Simulation summary

With ωB97M-V/C-PCM//B3LYP-D4, we obtain for the breaking of the Ga-As bond in a cluster model of GaAs, Ga(OH)2(H2O)-AsH2, on reaction with H3PO4 in the aqueous phase (extra explicit waters: 3, etchant: 1 M, path: new group binds to the metal first) (remark: this method missed its lab check; includes the metal's uptake of water; the metal may hold too few waters) a G_rel of intermediate 2 after coordination of a new non-water ligand to the metal and before bond cleavage (25 °C, reference: separated reactants) of -1.7 kJ/mol.